Calculated properties

## W2BeB in Amm2
r²SCAN results
adsorption energy of H2O relative to that of NH3 at the r²SCAN level: 0.421 eV

## Mo3TiB4 in Amm2
r²SCAN results
remark: +0.30 eV on another face
adsorption energy of H2O relative to that of NH3 at the r²SCAN level: 0.099 eV